First-principles data

Crystal & Case & Theory & Remark & Result \\
\hline
amorphous SiO2 with 1.4 free OH per nm² & one impact of a neutral 50 eV Ar atom, incident at 30° from the normal, on a line that passes 1.84 Å from O 1.0 Å below the top and 1.53 Å from O 2.8 Å below the top, slab at 0 K & r2SCAN molecular dynamics & not checked against measurements; the slab is thin for this impact; one trajectory, not a mean; a learned potential made the glass & kinetic energy of the transmitted Ar 9.50 eV; share of its energy that the transmitted Ar keeps 19.0 %; exit angle of the transmitted Ar (from the normal) 44 degrees; scattering angle of the transmitted Ar (from its incident direction) 71 degrees \\
amorphous InGaZnO₄ quenched at 270 K/ps & O atom (bonded to 2 In and 1 Zn; 3.90 Å from the defect) at interstitial H (charge -1; as a hydroxyl; nearest metals Zn at 2.6 Å, In at 2.6 Å, In at 2.7 Å, Ga at 3.0 Å and In at 3.4 Å) & HSE06 on r2SCAN geometries & such values missed their lab check; a learned potential made the glass; metals trap two of the electrons, and in HSE06 such forms are almost never as stable as charge +1 & C_Q (e²qQ/h) of ¹⁷O 5.17 MHz \\